Simulation summary

[HSE06] wurtzite GaN, interstitial nitrogen complexed with interstitial nitrogen: transition level above valence band (+2/+1) = 1.79 eV, transition level below conduction band (+2/+1) = 1.41 eV, transition level above valence band (+1/0) = 2.31 eV, transition level below conduction band (+1/0) = 0.88 eV